Simulation summary

At the r2SCAN+rVV10//rev-vdW-DF2 level, the surface reaction CH$_{2}$C(O)CHC(CH$_{2}$)O* + O* ⟶ CH$_{2}$C(O)CHC(CH)O* + OH* on the Ru(0001) slab (remark: the same calculation in rev-vdW-DF2 missed its lab check) shows an activation barrier from the separately adsorbed reactants of 2.17 eV.
According to RPBE//rev-vdW-DF2, the surface reaction MoO$_{2}$Br$_{2}$* + Si* ⟶ MoO$_{2}$Br* + SiBr* on the Mo(110) slab (remark: a lower path, on which other bonds change too, may exist) has an activation barrier from the separately adsorbed reactants of 0.87 eV.